Computed values

* exchange reaction AlH(CH3)2(g) + SiH2I2(g) → AlH(CH3)I(g) + SiH2ICH3(g): ωB97M-V//ωB97X-D3(BJ) Eckart tunneling correction factor for the highest transition state at 100 °C 1, Eckart tunneling correction factor for the highest transition state at 200 °C 1, Eckart tunneling correction factor for the highest transition state at 300 °C 1, Eckart tunneling correction factor for the highest transition state at 400 °C 1
* gas-phase silylation Ni(tmeda)Cl2 + Si2H6 → Ni(tmeda)(SiH3)Cl + SiH3Cl, tmeda: tetramethylethylenediamine: ωB97M-V//ωB97X-D3(BJ) κ_Eck at 100 °C for the highest TS along the path on the singlet PES 1, κ_Eck at 200 °C for the highest TS along the path on the singlet PES 1, κ_Eck at 300 °C for the highest TS along the path on the singlet PES 1, κ_Eck at 400 °C for the highest TS along the path on the singlet PES 1